Simulation summary

Compound	Symmetry	System	Functional	Initial modulus of elasticity [GPa]
CoAl (cobalt aluminide)	Pm-3m, #221	in compression along [100], other stresses relaxed	DFT-r2SCAN	281